DFT results

[PBEsol+DMFT] Mg-Pt-Ni-Pd compound MgPt4Ni2Pd2 (Imm2, #44): largest lasting magnetic moment of any d shell in the paramagnetic regime = 0.383 Bohr magnetons, largest instantaneous d-electron local moment = 1.038 Bohr magnetons, quasiparticle mass enhancement = 1.541
[HSE06] (110)-oriented GdCrO4 zircon surface, 10.1 Å thick film (remark: doubtful): computed energy gap = 0.4 eV
[PBEsol] La-Pt-Au compound LaPt4Au8 (I4/mmm, #139), Ag dopant on a Pt site, 6.25% Ag doping: DOS within ~0.4 eV of EF = 0.424 states/eV per atom
[PBEsol] Zn3SSeTe (Imm2, #44), I dopant on a Se site, on 1 of 5 sublattice sites: substitution energy = 1.7 eV
[MS0] W-Pt-Ni compound WPt6Ni (P4/mmm, #123): computed energy gap = 0.0 eV
[r2SCAN] Sr-Zn compound SrZn2 (P6/mmm, #191), (11-20) surface plane, 11.1 Å thick film: work function Φ = 3.0 eV
[r2SCAN] CsOsNO3 (Pnma, #62), P dopant on an O site (3-fold site), on 1 of 12 sublattice sites: lattice constant a = 8.654 Å, b = 7.131 Å, c-axis lattice parameter = 8.395 Å, avg. dopant–NN distance = 2.183 Å, relative change in volume per atom = 4.434 %
[MS0] (100)-oriented Ca2MgAsSb surface (Cmc21, #36), 8.8 Å thick film (remark: doubtful: it includes the strain energy of another functional's geometry): specific surface energy = 0.9 J m-2
[r2SCAN] ytterbium zinc arsenide (YbZn2As2) (P-3m1, #164) (remark: 4f levels left out): computed Eg (direct) = 0.714 eV
[HSE12s] Hf2InC (R3m), (11-20) surface, 6.6 Å film: DOS within ~0.2 eV of EF = 0.649 states/eV per atom
[r²SCAN+rVV10] iron aluminum silicide (Fe3Al2Si3) (P-1, #2), S dopant on a Si site (11-fold site), on 1 of 12 sublattice sites: substitution energy = 1.4 eV
[WC] Co-Ni-Pt compound CoNiPt2 (P-1, #2): computed energy gap = 0.0 eV
[r²SCAN+D3(BJ)] HfSSe (C2/c, #15), 2D form, 1 monolayer: direction-averaged hole mass mh (harmonic mean) = 0.239 m₀
[BEEF-vdW] Sr2Pd6CuAg3 (P-6m2): E_f = -0.4 eV per atom
[r2SCAN] lithium actinium iron oxide (LiAc2FeO6) (Fm-3m, #225), neutral O vacancy, supercell of 40 atoms (remark: not the ground state): net spin magnetisation per cell = 12 Bohr magnetons, largest local magnetic moment (spin contribution) = 2.984 Bohr magnetons
[HSE06] Hf-Pd-Cu compound HfPdCu (I4mm, #107), (110) surface plane, 11.9 Å thick film: computed energy gap = 0.0 eV
[PBEsol] CaNbB4, (11-20) film, about 8 Å thick, with Sr for the outermost Ca: DOS within ~0.2 eV of EF = 0.416 states/eV per atom
[r2SCAN] iron nickel zinc nitride (Fe2NiZnN) (P4/mmm, #123): DOS within ~0.4 eV of EF = 0.523 states/eV per atom, near-EF spin polarization = -57.14 %, largest local magnetic moment (spin contribution) = 2.472 Bohr magnetons
[LDA] chalcopyrite CuAlS2 (I-42d), Ti substituting for Cu, 1 in 8 (remark: doubtful: the moment doesn't fit the electron count, so bands are partly filled on this k-mesh): net spin magnetisation per cell = 2.852 Bohr magnetons, largest local magnetic moment (spin contribution) = 2.259 Bohr magnetons
[LDA] HfPd2 (I4/mmm): cell volume per atom = 16 Å³ per atom
[PBEsol] rhodium palladium platinum oxide (Rh4PdPt3O8) (R-3m, #166): cell volume per atom = 12 Å³ per atom
[PBEsol] VZn3Ga3 (R-3m), Li substituting for Zn, 1 in 12: DOS within ~0.4 eV of EF = 0.272 states/eV per atom
[PBEsol] Ni-Al compound NiAl2 (C2/m, #12), (100) surface plane, 19.3 Å thick film: work function Φ = 4.5 eV
[r²SCAN+SOC] molybdenum arsenide (MoAs2) (Cmc21, #36): DOS within ~0.2 eV of EF = 0.172 states/eV per atom